With r²SCAN, we obtain for Rb4NaGeO3(NH)(NH2) [P-1] a density of 3.43 g/cm³, an energy above competing phases of 24 meV/atom and a cohesive energy of 3.40 eV/atom.
With r2SCAN+U, we obtain for Mg2V5O8 [P42/mmc] a density of 4.79 g/cm³, an energy above competing phases of 86 meV/atom and a states at Fermi level of 0.16 per eV per atom.
With r2SCAN+rVV10, we obtain for HfZnP [R-3m] a density of 8.81 g/cm³, an energy above competing phases of 306 meV/atom, a cohesive energy of 4.64 eV/atom and a states at Fermi level of 0.18 per eV per atom.
Calculations on YAuRu2O6 [P4/nbm] with r²SCAN yield a density of 8.34 g/cm³, an energy above competing phases of 344 meV/atom and a cohesive energy of 5.11 eV/atom.
Calculations on Nd2CuRuO6 [P21/c] with r²SCAN yield a density of 7.45 g/cm³ and an energy above competing phases of 19 meV/atom.
With r2SCAN+rVV10, we obtain for Ge2Se5 [P21/c] a density of 4.40 g/cm³, an energy above competing phases of 37 meV/atom and a cohesive energy of 3.31 eV/atom.
With r²SCAN, we obtain for SrTi2H6 [Cm] a density of 3.45 g/cm³, an energy above competing phases of 56 meV/atom, a cohesive energy of 3.32 eV/atom and a states at Fermi level of 0.22 per eV per atom.
With r²SCAN, we obtain for SrLa2NiTe5 [Pnma] a density of 6.03 g/cm³, an energy above competing phases of 140 meV/atom and a cohesive energy of 4.26 eV/atom.
With r2SCAN+rVV10, we obtain for Li5AgHg3Sb4 [P-42m] a density of 7.12 g/cm³, a cohesive energy of 2.26 eV/atom and a states at Fermi level of 0.058 per eV per atom.
With SCAN, we obtain for Be5B12 [R3m] a density of 2.28 g/cm³ and a states at Fermi level of 0.04 per eV per atom.
With r²SCAN, we obtain for Zn2WO5 [P21212] a density of 6.92 g/cm³, an energy above competing phases of 91 meV/atom and a cohesive energy of 5.06 eV/atom.
Calculations on Sc2MoGa [Fm-3m] with r²SCAN yield a density of 5.80 g/cm³, an energy above competing phases of 223 meV/atom, a cohesive energy of 4.32 eV/atom and a states at Fermi level of 0.65 per eV per atom.
With r²SCAN, we obtain for BaAl2ZrO6 [P-1] a density of 4.45 g/cm³, an energy above competing phases of 32 meV/atom and a cohesive energy of 6.62 eV/atom.
With r²SCAN, we obtain for Ba2Bi2OSe4 [Pnma] a density of 6.19 g/cm³, an energy above competing phases of 74 meV/atom and a cohesive energy of 3.84 eV/atom.
Calculations on Y3Rh2Sb3 [P21/m] with r²SCAN yield a density of 7.40 g/cm³, an energy above competing phases of 18 meV/atom, a cohesive energy of 5.03 eV/atom and a states at Fermi level of 0.48 per eV per atom.
Calculations on Cu2Ga2TaSe5 [Pm] with r2SCAN+rVV10 yield a density of 6.49 g/cm³, an energy above competing phases of 115 meV/atom, a cohesive energy of 4.14 eV/atom and a states at Fermi level of 0.01 per eV per atom.